Calculations on IrMgSiZn in P-6m2 with r2SCAN meta-GGA yield a CIE L* of 74, a CIELAB a* of -2, a CIELAB b* of 3 and a C*ab of 4. Calculations on CCl7Si3 in C2/c with r²SCAN+rVV10 yield a hull distance of 67 meV atom⁻¹, an E_coh of 4.04 eV atom⁻¹ and a crystal density of 2.12 g/cm3. Calculations on K2ThSe3 in C2/m with r²SCAN+rVV10 yield an n-type DOS effective mass of 1.2 m_0, an effective DOS Nc (T = 300 K) of 3.2e+19 cm⁻³, an energy distance from the lowest conduction band to the next of 0.20 eV, a hole effective mass mp* of 3.8 m_0, a mdh* of 8.6 m_0 and a 300 K effective density of valence-band states NV of 6.3e+20 cm⁻³. Calculations on AlGa3Pd2Sc2 in Cm with r2SCAN meta-GGA yield an interband part of Im ε(ω) at a photon energy of 0.5 eV of 44, an interband part of Im ε(ω) at a photon energy of 0.75 eV of 27, an interband part of Im ε(ω) at a photon energy of 1 eV of 30, an interband part of Im ε(ω) at a photon energy of 1.25 eV of 31, an interband part of Im ε(ω) at a photon energy of 1.5 eV of 24 and an interband part of Im ε(ω) at a photon energy of 2 eV of 19.